Computed values

Formula  Symmetry  System  Functional  Result
Ga4Al4N7P  Cm  neutral Ga vacancy (site 2 of 4), 32-atom cell, from the pure elements  r2SCAN  energy of formation 5.85 eV
MnNi4Ge  C2/m  -  PBEsol  magnetic moment per atom 0.58 μB/atom
La₅AgSe₈  I4̄  S_Se (site 1 of 2), 1 in 16  HSE06  theoretical widest gap in the density of states around E_F 2.155 eV; theoretical energy of the lowest unoccupied state relative to the highest occupied state 2.155 eV
TaNb₄Ge₃ (101) surface  I4/mcm  9.1 Å film  r2SCAN+D3(BJ)  vacuum work function 4.11 eV